PBE0-D3(BJ)//ωB97X-D3(BJ) predicts that the dipolar dissociation (DD) channel e⁻ + SnH2(C2H4) → H⁻ + [SnH(C2H4)]⁺ + e⁻ (gas phase) (remark: not checked against measurements) has a thermodynamic threshold energy at 0 K of 8.53 eV.
harmonic transition-state theory on RPBE//rev-vdW-DF2 predicts that SiH3Cl_ad → SiH3_ad + Cl_ad on δ-Ni2Si (100) (Ni-terminated, axes b < a < c) (remark: the barrier may be too low, as DFT didn't follow the whole path; it probably has a faster way to split) has a log₁₀ of the forward rate constant k_f (s⁻¹) at 200 °C of 5.9, a log₁₀ of the forward rate constant k_f (s⁻¹) at 300 °C of 7.1, a log₁₀ of the forward rate constant k_f (s⁻¹) at 400 °C of 7.9, a log10 k_b (s⁻¹ per site, unit coverages) at 300 °C of 3.6 and a reactive sticking coefficient at 300 °C (log10) of -0.7.
scalar-relativistic r2SCAN predicts that the molybdenum–xenon neutral-atom pair in isolation (lowest electronic state obtained, classical binary collision, repulsive part of the potential only, energy in the centre-of-mass frame) (remark: not checked against measurements) has an elastic momentum-transfer cross section Q_m at 100 eV of 5.78 Å², an elastic momentum-transfer cross section Q_m at 300 eV of 3.61 Å², an elastic momentum-transfer cross section Q_m at 1000 eV of 1.95 Å² and an elastic momentum-transfer cross section Q_m at 3000 eV of 1.05 Å².
HSE06 on r2SCAN geometries predicts that an O atom (bonded to 1 In, 1 Ga and 2 Zn; to 1 In, 1 Ga and 1 Zn without the defect; 3.38 Å from the defect) at interstitial H (charge -1; as H on metal; nearest metals Zn at 1.7 Å, In at 1.9 Å, Zn at 2.8 Å, Zn at 2.9 Å and Zn at 3.2 Å) in a-In–Ga–Zn–O with cation ratio In:Ga:Zn = 1:3:6 (remark: such values missed their lab check; a learned potential made the glass; usually not the lowest form at this charge; the sign means little, as η is near 1) has a ¹⁷O quadrupolar coupling constant C_Q of -2.15 MHz.
optB88-vdW//r2SCAN+rVV10 gives the reaction SiMe2(tBu)(NMe2) → SiMe2(tBu)* + NMe2* (SiMe2(tBu)(NMe2) = (tert-butyl)(dimethylamino)dimethylsilane) on a-Al2O3 with an OH site density of 7.2 sites/nm² (cell footprint 1.11 nm²) (remark: not checked against measurements; one patch of a glass that a learned potential made; other bonds change too; the slab has a lower form) a reaction energy from the separated reactants to the adsorbed products of -1.06 eV.
r2SCAN-D4//PBE0-D3(BJ) gives the gas-phase reaction Nb(NtBu)Br3 → Nb(NtBu)Br2 + Br (remark: not checked against measurements) a bond dissociation enthalpy at 298 K of 389.1 kJ mol⁻¹.
r²SCAN gives Cl on the C site next to Mg on the Si site in 4H-SiC (4H polytype, charge -1, C1 symmetry, local vibrational mode: the only one, mostly of atoms other than the defect's Mg) (remark: may lie within the host's longitudinal optical band) a squared amplitude of the normalised mass-weighted eigenvector on a C atom 2.02 Å from the defect Mg, larger of 2 such values of 0.29 and a lesser of the fractional contributions to the mode kinetic energy from the 2 C neighbours 2.02 Å away from the Mg of the defect of 0.19.
r²SCAN gives a Ga atom (bonded to 4 O; 3.73 Å from the defect) at interstitial H (charge -1; as a hydroxyl; nearest metals Ga at 2.5 Å, Zn at 2.5 Å, In at 2.7 Å, Zn at 3.0 Å and In at 3.1 Å) in low-density non-crystalline InGaZnO4 (mass density 5.24 g/cm³) (remark: such values missed their lab check; a learned potential made the glass; it may ionize in a larger cell; metals trap two of the electrons, and in HSE06 such forms are almost never as stable as charge +1; includes a lasting rearrangement of the glass) a ⁷¹Ga quadrupolar coupling constant C_Q of 14.6 MHz and a quadrupolar asymmetry parameter η_Q of 0.27.
transition-state theory on HSE06-D3(BJ)//r2SCAN+rVV10 gives the reaction Si-H* + HfCl4 → Si-Cl* + HfHCl3 on β-phase Si3N4 (0001) facet with areal densities [Si-H] = 6.0 nm⁻² and [NH] = 6.0 nm⁻² (1.50 nm² slab cell, gas phase at 10 Pa) (remark: not checked against measurements) an Arrhenius activation energy for product desorption into the gas phase at 250 °C of 0.80 eV and a log10 of the desorption rate constant of the gaseous product in s⁻¹ at 250 °C of 9.8.
r²SCAN gives an O atom (bonded to 2 Ga and 1 Zn; 3.81 Å from the defect) at interstitial H (charge +1; as a hydroxyl; nearest metals Ga at 2.4 Å, Ga at 2.4 Å, Ga at 2.9 Å, Ga at 3.1 Å and Ga at 3.7 Å) in amorphous oxide of Ga and Zn in the atomic ratio 1:1 (remark: such values missed their lab check; a learned potential made the glass) a ¹⁷O quadrupolar coupling constant C_Q of 6.58 MHz and a quadrupolar asymmetry parameter η_Q of 0.40.
ωB97M-V/SMD//B3LYP-D4 gives aqueous-phase Nb–O bond scission by HF + H3O⁺ in the Nb2O5 model cluster NbO(OH)2-ONbO(OH)2 (3 extra explicit H2O, [preassociated etchant] = 1 M, via initial coordination of the entering group to the metal) (remark: this method missed its lab check; the metal has fewer neighbors than in many solids, so may react far more easily than its film; the metal may hold too few waters; ωB97M-V's barriers on metals are below measured ones; forms with a further bridge, which can be much lower, were left out) a gas-phase electronic contribution to the activation free energy at 25 °C of 92.7 kJ mol⁻¹, a continuum solvation contribution to the Gibbs energy of activation at 25 °C of -45.7 kJ mol⁻¹, a zero-point energy contribution to the Gibbs free energy of activation at 25 °C of -8.4 kJ mol⁻¹, a thermal enthalpy term in the activation free energy at 25 °C of 2.3 kJ mol⁻¹ and an entropic contribution (−TΔS‡) to the Gibbs free energy of activation at 25 °C of -7.5 kJ mol⁻¹.
HSE06 on r2SCAN geometries gives an O atom (bonded to 3 Ga; to 3 Ga and 1 Zn without the defect; 2.51 Å from the defect) at interstitial H (charge -1; as H on metal; nearest metals Zn at 1.6 Å, Ga at 1.8 Å, Zn at 2.8 Å, Zn at 2.9 Å and Ga at 2.9 Å) in a-In–Ga–Zn–O with cation ratio In:Ga:Zn = 1:3:2 (remark: such values missed their lab check; a learned potential made the glass; usually not the lowest form at this charge) a ¹⁷O quadrupolar coupling constant C_Q of 5.41 MHz.